{"compound": "O-deficient Ca-doped monoclinic HfO2 (P21/c), 3.12% of cations replaced by Ca, 1.56% of O sites vacant to balance the dopant and 1.56% more vacant and uncompensated", "system": "fully relaxed, single Hf31CaO62 SQS", "method": "r2SCAN+rVV10", "monoclinic angle [degrees]": 99.2, "volume per cation site [Å³]": 34.36}
{"compound": "monoclinic (P21/c) ZrO2 with Y on 3.12% and Ga on 3.12% of cation sites and compensating vacancies on 1.56% of O sites", "system": "fully relaxed, single Zr30YGaO63 SQS", "method": "r2SCAN+rVV10", "monoclinic angle [degrees]": 99.2, "volume per cation site [Å³]": 35.13}
{"compound": "monoclinic HfO2, space group P21/c, doped with strontium (6.25% of cation sites) and containing 3.12% compensating oxygen vacancies", "system": "epitaxial constraint: polar phase (001), biaxial strain -2%, orientation of lowest energy for this phase, 1 SQS, Hf30Sr2O62", "method": "r2SCAN+rVV10", "monoclinic angle [degrees]": 97.0, "volume per cation site [Å³]": 33.81, "mean in-plane stress (positive if tensile) [GPa]": -8.8}
{"compound": "monoclinic (P21/c) HfO2 with Al on 6.25% of the cation sites, Y on 6.25% of the cation sites and compensating vacancies on 3.12% of the O sites", "system": "stress-free, one quasi-random Hf28Al2Y2O62 cell", "method": "r2SCAN+rVV10", "monoclinic angle [degrees]": 99.4, "volume per cation site [Å³]": 34.38}
{"compound": "monoclinic HfO2, space group P21/c, doped with strontium (3.12% of cation sites) and containing 1.56% compensating oxygen vacancies", "system": "epitaxial constraint: polar phase (001), biaxial strain 0%, orientation of lowest energy for this phase, 1 SQS, Hf31SrO63", "method": "r2SCAN+rVV10", "monoclinic angle [degrees]": 98.5, "volume per cation site [Å³]": 34.24, "mean in-plane stress (positive if tensile) [GPa]": -0.9}
{"compound": "Hf0.5Zr0.5O2:Ce (6.25 cat%) in the monoclinic P21/c phase", "system": "epitaxial constraint: polar phase (001), biaxial strain -1%, orientation of lowest energy for this phase, 1 SQS, Hf15Zr15Ce2O64", "method": "r2SCAN+rVV10", "monoclinic angle [degrees]": 98.1, "volume per cation site [Å³]": 34.50, "mean in-plane stress (positive if tensile) [GPa]": -5.2}
{"compound": "monoclinic (P21/c) Hf0.5Zr0.5O2 with Mg on 3.12% of the cation sites and compensating vacancies on 1.56% of the O sites", "system": "clamped to the polar phase's (001) plane at -2% biaxial strain, in its own lowest orientation, one quasi-random Zr16Hf15MgO63 cell", "method": "r2SCAN+rVV10", "monoclinic angle [degrees]": 98.0, "volume per cation site [Å³]": 33.60, "mean in-plane stress (positive if tensile) [GPa]": -9.7}
{"compound": "monoclinic (P21/c) Hf0.5Zr0.5O2 with uncompensated vacancies on 1.56% of the O sites", "system": "clamped to the polar phase's (001) plane at -2% biaxial strain, in its own lowest orientation, one quasi-random Hf16Zr16O63 cell", "method": "r2SCAN+rVV10", "monoclinic angle [degrees]": 97.9, "volume per cation site [Å³]": 33.55, "mean in-plane stress (positive if tensile) [GPa]": -9.8}